| Formula | Functional | Valence band discontinuity ΔE_v (positive if higher in MgO) [eV] | Conduction band discontinuity ΔE_c (positive if higher in MgO) [eV] |
|---|---|---|---|
| cubic MgO(100)/cubic CaO(100) stack | r²SCAN+rVV10 with HSE06 band edges | -0.749 | 0.632 |